Simulation summary

- Hf3Rh2Al3 (P-62m, hexagonal), Ge replacing Al, on 1 of 9 sublattice sites: hybrid DFT (HSE06) (remark: doubtful: it includes the strain energy of another functional's geometry) substitution energy -0.11 eV
- Rb2MgCdF6 (P4/mmm, tetragonal), Zn replacing Cd, on 1 of 4 sublattice sites: hybrid DFT (HSE06) (remark: doubtful: it includes the strain energy of another functional's geometry) substitution energy -0.59 eV
- Sn6S2SeTe3 (C2/m, monoclinic), Po replacing Te (site 2 of 2), on 1 of 9 sublattice sites: mBEEF (remark: doubtful: it includes the strain energy of another functional's geometry) substitution energy 0.36 eV
- MgP4 (P-1, triclinic), Pb replacing P (4-fold site), on 1 of 24 sublattice sites: DFT (PBEsol) substitution energy 1.95 eV
- Nb2TiSe6, As replacing Se (next to 1 Nb and 2 Ti) in a sheet, on 1 of 18 sublattice sites: r²SCAN-L (remark: doubtful: it includes the strain energy of another functional's geometry) substitution energy 1.23 eV
- NbW3CN3 (P-6m2), Sb substituting for W, 1 in 9: DFT (r2SCAN) (remark: doubtful) substitution energy 4.66 eV
- Ti2AlC MAX phase, Pt replacing Al, on 1 of 8 sublattice sites: PET-MAD-S 1.6 (machine-learned potential) substitution energy -0.70 eV
- Ba2PdZn4Ge3 (C222, orthorhombic), Ga replacing Zn (site 3 of 3), on 1 of 12 sublattice sites: optPBE-vdW (remark: doubtful: it includes the strain energy of another functional's geometry) substitution energy -0.19 eV
- Mn2NiO8, Ru replacing Mn in a sheet, on 1 of 6 sublattice sites: DFT (r2SCAN) substitution energy 2.09 eV
- HfZr4MoN6 (P3m1, trigonal), Ta replacing Zr (site 1 of 4), on 1 of 16 sublattice sites: hybrid DFT (HSE06) substitution energy 0.87 eV
- TlSe-type InGaTe2 (I4/mcm), Hf substituting for In, 1 in 8: SevenNet-l3i5 (machine-learned potential) (remark: doubtful: the cell's symmetry or starting geometry may have kept it from a lower structure) substitution energy 0.72 eV
- Sr2ZnS3 (Pnma, orthorhombic), Cd replacing Zn, on 1 of 8 sublattice sites: DFT (PBEsol) substitution energy 0.54 eV
- SnGe2Si3N8 (R-3m, rhombohedral), P replacing N (next to 1 Ge and 3 Si), on 1 of 16 sublattice sites: BLYP+D3(BJ) (remark: doubtful: it includes the strain energy of another functional's geometry) substitution energy 3.02 eV
- kotulskite (PdTe) (P63/mmc, hexagonal), Cl replacing Te, on 1 of 16 sublattice sites: r²SCAN+rVV10 (remark: doubtful: it includes the strain energy of another functional's geometry) substitution energy -0.11 eV
- La2Ag4InGa3 (P-4m2, tetragonal), Si replacing In, on 1 of 4 sublattice sites: vdW-DF (remark: doubtful: it includes the strain energy of another functional's geometry) substitution energy 0.17 eV
- Mg2Cd3S3Se2 (Cm), N substituting for S (next to 1 Cd and 3 Mg), 1 in 9: hybrid DFT (HSE06) substitution energy 4.73 eV
- Au5Ag4In6 (Cm), Pb substituting for Ag (site 3 of 4), 1 in 12: PET-OMat-S (machine-learned potential) substitution energy -0.20 eV
- MgV2Ga4 (I4/mmm, tetragonal), Ta replacing vanadium, on 1 of 8 sublattice sites: PET-OMat-S (machine-learned potential) substitution energy 0.28 eV
- SnGe6S3Te4 (Cm, monoclinic), N replacing S (next to 3 Ge), on 1 of 6 sublattice sites: SevenNet-l3i5 (machine-learned potential) substitution energy 1.42 eV
- NbCo2 (Fd-3m, cubic), In replacing Nb, on 1 of 8 sublattice sites: DFT (r2SCAN) (remark: doubtful: the cells may be in different spin or electronic states, so their differences needn't come from the stated change) substitution energy -1.99 eV
- Ti3InN (R-3m), Ag substituting for Ti, 1 in 21: SOGGA11 (remark: doubtful: it includes the strain energy of another functional's geometry) substitution energy 2.01 eV
- NiZnAl4 (Fddd), Fe substituting for Al, 1 in 16: DFT (PBEsol) substitution energy 1.39 eV
- MgV2O4 (I41/amd, tetragonal), Hf replacing vanadium, on 1 of 8 sublattice sites: DFT (r2SCAN) (remark: doubtful: the reference from which the result counts may be unsound) substitution energy -2.55 eV
- CaWO4 (C2/c, monoclinic), Lu replacing Ca, on 1 of 4 sublattice sites: optB88-vdW (remark: doubtful: it includes the strain energy of another functional's geometry) substitution energy 0.48 eV